formula  space group  case  method  formation enthalpy [eV per atom]
Zn2Si2As3P  Fmm2  -  r2SCAN meta-GGA  -0.3
CuNi2O4  Cmmm  -  r2SCAN meta-GGA  -0.8
CuP4TlZn  I-4m2  -  r2SCAN+rVV10  -0.1
RbCl2F  P4/mmm  -  r2SCAN+rVV10  -1.6
GaNi2Zn  Fm-3m  -  r2SCAN meta-GGA  -0.3
LiBaP  P-6m2  -  r2SCAN+rVV10  -1.1
GeHgLi2Se4  Pmn21  -  r2SCAN meta-GGA  -0.8
AcBa2IN2  Pc  no spin  r2SCAN+rVV10  -1.3
Cd3MnS4  P3m1  -  r2SCAN+rVV10  -0.9
CaPbF6  R-3  -  r2SCAN meta-GGA  -2.9
ClCsF  I4/mmm  -  rev-vdW-DF2  -2.0
AlRe  P4/nmm  -  r2SCAN meta-GGA  -0.4